* bare (0001) face of ruthenium, tetrakis(tert-butoxo)hafnium adsorbed, slab cell with a surface area of 1.57 nm²: rev-vdW-DF2//r2SCAN+rVV10 (remark: this method missed its lab check on desorption) molecular adsorption energy (negative if bound) -2.10 eV